First-principles data

Calculations on a 4-monolayer WSe2 film stacked AbA, CaC, BcB, CbC from bottom to top (stacking order: bottom → top, anions: uppercase) with r2SCAN+rVV10 (remark: not checked against measurements) yield a share of the conduction band minimum on layer 1 from the bottom of 5 %, a share of the conduction band minimum on layer 2 from the bottom of 23 %, a share of the conduction band minimum on layer 3 from the bottom of 46 % and a share of the conduction band minimum on layer 4 from the bottom of 26 %. Calculations on gaseous In(acac) (name: (acetylacetonato)indium) with r2SCAN-D4//ωB97X-D3(BJ) (remark: not checked against measurements; the ion is at best metastable) yield an adiabatic electron affinity of 0.17 eV and an anion vertical detachment energy of 0.46 eV. Calculations on the reaction Hf(MeCp)2Me2 → Hf(MeCp)2Me* + Me* (opening one of the surface's Si-Si bonds; Hf(MeCp)2Me2 = dimethylbis(methylcyclopentadienyl)hafnium) on H-terminated Si(100)-(2×1), one H per surface dimer atom (in-plane cell area 1.18 nm²) with HSE06-D3(BJ)//r2SCAN+rVV10 (remark: r2SCAN+rVV10 missed its lab check on barriers; a lower path may exist; a structure isn't fully relaxed; crowded by its periodic images) yield an activation barrier (from the adsorbed state) of 1.73 eV and a transition-state energy (relative to the separated reactants) of 0.98 eV. Calculations on a Si atom (bonded to 2 O at 1.62 to 1.68 Å and 2 Si at 2.37 to 2.40 Å; 0.4 Å into the Si from the interface) in a stack of HfSiO4 on (001) silicon with HSE06 ΔSCF (remark: atoms' shifts narrowly missed their lab check; one small model of the interface; the frozen core made Si's shifts 12% too large in test molecules) yield a core-level Si 2p binding-energy shift (relative to the mean line inside the Si) of 1.64 eV. Calculations on gaseous SnF4(PMe3)⁺ (doublet, cation of: tetrafluoro(trimethylphosphine)tin) with ωB97X-D3(BJ) yield a highest Hirshfeld spin population on one F atom of 0.02 and a Hirshfeld spin population on the trimethylphosphine ligand of 0.89. With CCSD(T)//ωB97X-D3(BJ), we obtain for gaseous RhMeCl (name: chloro(methyl)rhodium) (remark: not checked against measurements) a vertical ionization energy of 8.84 eV, an adiabatic ionization energy of 8.71 eV, a vertical electron affinity of 1.71 eV, an adiabatic electron affinity of 2.18 eV and an anion vertical detachment energy of 2.80 eV. Calculations on the aqueous cleavage of the Si-C bond of SiF-CH2 at a corner of the cage Si4(CH2)6, whose other corners bear H (a cluster model of SiC) by water (associative route in pure H₂O, 3 explicit waters in addition to the reactants) with PBE0-D3(BJ)/SMD//B3LYP-D4 (remark: this method missed its lab check; the change with temperature is unreliable) yield a log10 of the Eyring rate per bond in s⁻¹ (80 °C, in pure water) of -16.0 and a log10 of the Eyring rate per bond in s⁻¹ (160 °C, in pure water) of -12.0. With r2SCAN+rVV10, we obtain for a freestanding rutile-type GeO2 (P42/mnm) nanosheet with (110) faces and a thickness of 4 cation layers ((2×1) surface cell, 2 × (O → NH) substitution per face per 36 Å²) (remark: not checked against measurements) a surface energy (mean of both faces, relative to the crystal and free NH3 and H2O at 0 K) of 1.6 J/m², an energy relative to the bulk rutile (P42/mnm) phase and free NH3 and H2O at 0 K of 434.7 meV per cation and an energy change from the bare film (per O replaced by NH, taking up NH3 and giving off H2O, negative if favorable) of 0.149 eV. Calculations on O atom elimination from MoOCl upon gas-phase electron capture to leave the MoCl⁻ anion with CCSD(T)//ωB97X-D3(BJ) (remark: not checked against measurements; some of this molecule's thresholds have a large triples correction; a ground state's spin is unsure) yield a thermochemical threshold energy at 0 K of 5.13 eV. Calculations on Si-doped GaN (P63mc, 2.78% of Ga sites substituted, 1.2×10²¹ cm⁻³) (without spin-orbit coupling, periodic arrangement of neutral dopant atoms, undoped bulk r2SCAN cell dimensions) with r²SCAN (remark: the same calculation in HSE06 missed its lab check) yield a computed change in the band gap (undoped host with as many electrons in jellium) of -0.023 eV, a rise of the absorption edge (undoped host with as many electrons in jellium) of 1.509 eV, an optical effective mass (undoped host with as many electrons in jellium) of 0.462 m_e and a unscreened plasma energy (undoped host with as many electrons in jellium) of 1.91 eV. Calculations on the reaction SnOBr(g) → SnO(g) + Br(g) with r2SCAN-D4//ωB97X-D3(BJ) (remark: not checked against measurements) yield a bond dissociation energy at 0 K of 1.60 eV. Calculations on a Hf atom (bonded to 4 Cl, and to 2 N of the surface) of intact adsorbed HfCl4 on (10-10) surface of AlN with one NH2 group bound to each outermost aluminum atom and one hydrogen atom to each outermost nitrogen atom (adsorption density 1.08 nm⁻²) with r2SCAN+rVV10 yield a shortest bond length Hf-Cl of 2.36 Å, a longest bond length Hf-Cl of 2.44 Å, a shortest bond length Hf-N (to the surface) of 2.33 Å, a longest bond length Hf-N (to the surface) of 2.34 Å and a height above the adsorbate-free surface's top heavy atom of 1.8 Å. With transition-state theory with Eckart tunneling on PBE0-D3(BJ)//ωB97X-D3(BJ), we obtain for the gas-phase protolysis Ni(CH2CHCH2)Cp + HI → Ni(CH2CHCH2)I + CpH (remark: the same calculation in ωB97M-V missed its lab check on rates) a log10 of the rate constant in cm³ molecule⁻¹ s⁻¹ (100 °C, high-pressure limit) of -17.2, a log10 of the rate constant in cm³ molecule⁻¹ s⁻¹ (200 °C, high-pressure limit) of -16.4, a log10 of the rate constant in cm³ molecule⁻¹ s⁻¹ (300 °C, high-pressure limit) of -15.9 and a log10 of the rate constant in cm³ molecule⁻¹ s⁻¹ (400 °C, high-pressure limit) of -15.5. With RPBE-D3(0) on r2SCAN+rVV10 geometries, we obtain for an isolated Ar atom on suspended monolayer h-BN with one B monovacancy (noncovalently adsorbed) a net spin moment of 1 μB, a size of the largest atomic moment that opposes the main one (in its PAW sphere) of 0.43 μB and a size of the largest atomic moment (in its PAW sphere) of 0.53 μB. Calculations on a surface O atom (bonded to H and In, and to Zr of the adsorbate; donating an H bond to O; level with the adsorbate-free surface's top heavy atom) beside the adsorbed product of the step O-ZrCl3* + H2O → O-ZrCl2(OH)* + HCl (earlier: ZrCl4 binds at O-H and loses Cl as HCl) on non-crystalline InGaZnO4 carrying 6.9 OH per nm² of surface (adsorption density 0.86 nm⁻²) with r2SCAN ΔSCF on r2SCAN+rVV10 geometries (remark: its lab check passed, but had no case like this; one small patch, and a learned potential made the glass; the surface is metastable, as it has a lower form; the product may have lower forms) yield a core-level O 1s binding energy (from the vacuum level of the adsorbate-free surface, calibrated to one measured line) of 535.38 eV, a core-level O 1s binding-energy shift (relative to the substrate's own line) of 0.83 eV, an initial-state part of the O 1s shift (relative to the substrate's own line) of -0.08 eV and a final-state (screening) part of the O 1s shift (relative to the substrate's own line) of 0.91 eV. Calculations on an O atom (bonded to 2 In and 2 Zn; 2.88 Å from the defect) at an O vacancy holding one H (charge +1; as H on metal; the missing O was bonded to 2 In and 1 Zn; nearest metals Zn at 1.8 Å, In at 2.1 Å, Zn at 2.7 Å, In at 2.7 Å and Zn at 2.9 Å) in amorphous In-Zn-O with In:Zn = 1:3 with LAK on r2SCAN geometries (remark: such values missed their lab check; a learned potential made the glass; includes a lasting rearrangement of the glass) yield a quadrupole coupling C_Q of ¹⁷O of -2.35 MHz. Calculations on YCo2B2 (space group I4/mmm) (no grain boundaries, completely diffuse surface scattering, orientation average) with RPBE + a Boltzmann size-effect model (remark: not checked against measurements; its bulk resistivity comes from a calculation that missed its lab check) yield a thin-film resistivity at 295 K (5 nm thick) of 28.6 μΩ cm, a thin-film resistivity at 295 K (10 nm thick) of 21.2 μΩ cm, a thin-film resistivity at 295 K (20 nm thick) of 17.2 μΩ cm and a thin-film resistivity at 295 K (50 nm thick) of 14.8 μΩ cm. With PBE0-D3(BJ), we obtain for the gas-phase reaction GeCl4(NH3) → GeCl4 + NH3 a Ge-N distance to the leaving ligand in the reactant of 2.220 Å, a total Wiberg-Mayer bond order to the leaving ligand of 0.35, a relaxed force constant of the bond that breaks of 42 N/m, a Bader charge on the leaving ligand in the reactant of 0.14 e and an electronic dissociation energy to unrelaxed fragments of 91 kJ/mol. With PBEsol (partly with r2SCAN force constants) + T-matrix and Boltzmann transport, we obtain for a vanadium-on-C substitution in 4H-SiC (polytype 4H, site C(k), defect charge +3, V relaxed off-site (akin to interstitial + adjacent vacancy), defect density 1e20 cm^-3, scattering by free carriers excluded, direction-averaged) (remark: the same calculation in r2SCAN missed its lab check on dopants that give free carriers; the defect's scattering is probably a little low; from a small supercell, whose images affect the defect strongly) a reduction of the lattice thermal conductivity at 300 K of 69 % and an added thermal resistivity at 300 K of 5.3 m K/kW. Calculations on antipolar o-Hf0.5Zr0.5O2 (Pbca) with 6.25% Y cation substitution compensated by 1.56% vacancies on the O sublattice (epitaxially strained to the (001) plane of the polar phase at +1% biaxial strain, in its own lowest-energy orientation, single Hf15Zr15Y2O63 SQS) with HSE06 on r2SCAN+rVV10 geometries (remark: not checked against measurements) yield an energy relative to the polar Pca21 film of -7.6 meV per formula unit. With r²SCAN, we obtain for WSi2 (space group I4/mmm) (C11b, compression ∥ [001], all other σij = 0) (remark: past the first instability in r2SCAN) a lowest phonon frequency (over a small supercell's wavevectors without the translations, negative if imaginary, at 18% compressive strain) of -3.32 THz, a lowest phonon frequency (over a small supercell's wavevectors without the translations, negative if imaginary, at 20% compressive strain) of -5.41 THz and a lowest phonon frequency (over a small supercell's wavevectors without the translations, negative if imaginary, at 30% compressive strain) of -14.29 THz. With HSE, we obtain for interstitial O in InAl7N8 (space group Cm) (an ordered alloy) (remark: a lower state may be missing; this method missed its lab check on levels) a zero phonon line (electron capture at charge +1) of 3.26 eV, a relaxation energy (electron capture at charge +1) of 0.92 eV, a mean phonon energy (electron capture at charge +1) of 95 meV, a classical barrier to nonradiative capture (electron capture at charge +1) of 1.51 eV, an emission peak if radiative (electron capture at charge +1) of 2.35 eV and an emission width at 300 K (electron capture at charge +1) of 0.71 eV. With RPBE//rev-vdW-DF2, we obtain for Al(acac)I2 adsorbed on Al/Rh-terminated RhAl(110) (acac: acetylacetonate) (remark: the same calculation in rev-vdW-DF2 missed its lab check on binding energies; an adsorbate has partly split; some starts fell apart, so it may be short-lived) a harmonic free energy of adsorption at 10 Pa (200 °C) of -0.05 eV, a harmonic free energy of adsorption at 10 Pa (300 °C) of 0.24 eV and a harmonic free energy of adsorption at 10 Pa (400 °C) of 0.52 eV. Calculations on a Ga atom (bonded to 5 O at 1.84 to 2.06 Å) in Ga2O3 in the amorphous state (defect-free, melt-quenched sample 1) with HSE06 on r2SCAN geometries (remark: such values missed their lab check; a learned potential made the glass) yield a quadrupole coupling C_Q of ⁷¹Ga of 14.6 MHz.